Sc4HfN4 (space group I4/m), Zr substituting for Hf, 1 in 4 by MS-PBEl => mean density of states in a window of roughly ±0.4 eV centred on EF 0.319 states/eV per atom
C15 NbCo2 (space group Fd-3m), Sn substituting for Co, 1 in 16 by GGA-PBEsol => mean density of states in a window of roughly ±0.4 eV centred on EF 1.446 states/eV per atom
IrGaO4 (space group I41md), point defect O_i^0, supercell of 24 atoms by GGA-PBEsol => mean density of states in a window of roughly ±0.4 eV centred on EF 0.444 states/eV per atom
Ni3AuO (space group Pm-3m) by DFT-LDA => mean density of states in a window of roughly ±0.4 eV centred on EF 1.467 states/eV per atom
Mn8Os2SiGe (space group C2/m) by GGA-PBEsol (remark: doubtful: it relaxed to a cell whose proportions differ from the given one's by over 8%) => mean density of states in a window of roughly ±0.4 eV centred on EF 1.145 states/eV per atom, spin polarisation in the vicinity of the Fermi level -0.90 %, polycrystalline shear modulus in the Voigt-Reuss-Hill approximation 79.68 GPa, Hill-averaged Young's modulus 210.6 GPa, max. Γ phonon freq. (computed cell) 337.2 1/cm, largest on-site spin moment 1.779 Bohr magnetons
Zr12AgAl3 (space group P4/mmm), point defect Al_Zr^0 (site 5 of 5), supercell of 32 atoms by GGA-PBEsol => mean density of states in a window of roughly ±0.4 eV centred on EF 0.942 states/eV per atom
LaPt3Al2 (space group P6/mmm) by r2SCAN+SOC => mean density of states in a window of roughly ±0.4 eV centred on EF 0.348 states/eV per atom
ZrW2MoN2 (space group P4mm) by r2SCAN+SOC => mean density of states in a window of roughly ±0.4 eV centred on EF 0.544 states/eV per atom
Ru2NiB2 (space group P4/mbm), point defect V_B^0, supercell of 40 atoms by DFT-LDA => mean density of states in a window of roughly ±0.4 eV centred on EF 0.654 states/eV per atom
HfTi4C2N3 (space group C2/m), point defect V_N^0 (next to 1 Hf and 5 Ti), supercell of 30 atoms by HISS => mean density of states in a window of roughly ±0.4 eV centred on EF 0.245 states/eV per atom
W4Mo3 (space group R3m), point defect V_W^0 (next to 5 Mo and 3 W), supercell of 28 atoms by r2SCAN+SOC => mean density of states in a window of roughly ±0.4 eV centred on EF 0.501 states/eV per atom
Rb2NbCl6 (space group Fm-3m), point defect I_Cl, substituted fraction x = 1/24 by r²SCAN => mean density of states in a window of roughly ±0.4 eV centred on EF 0.806 states/eV per atom